Computed values

HgBrCl in Cmc21, orthorhombic; DD-r2SCANH with spin-orbit coupling; calculated bandgap: 4.5 eV